When the reaction Al(CH3)3(g) → Al(CH3)2* + CH3* (dissociative adsorption) at two neighbouring top atoms (bare C and bare C) on 4H-SiC(000-1), otherwise H-terminated (cell cross-section 0.98 nm² parallel to the surface) is calculated with r2SCAN+rVV10, the Al-C bond length of the newly formed bond in the product is 1.96 Å and the bond distance of the new C-C bond in the product state is 1.54 Å.